DFT results

crystal & symmetry & system & method & remark & result \\
\hline
Cu2TiSe2Te & Imm2 & biaxially strained by -3% in the (001) plane & r2SCANh & - & computed bandgap 1.01 eV \\
Co4AgIr & P4/mmm & - & PET-OMat-S (machine-learned potential) & - & elastic tensor component C44 102.6 GPa; Hill-averaged Poisson ratio 0.280; longitudinal sound speed in the polycrystalline material 4.780 km/s; v_t (polycrystal) 2.642 km/s; Debye temperature from elastic constants 375.6 K \\
BaSrAl4S8 & C222 & +2% biaxial strain in the (100) plane & TPSSh & - & computed bandgap 4.85 eV \\
CuBS2 & P21 & +0.75% uniaxial strain parallel to [001] & HSE06 & doubtful: two programs disagree under PBEsol & orientationally averaged effective hole mass (harmonic average) 1.394 m0 \\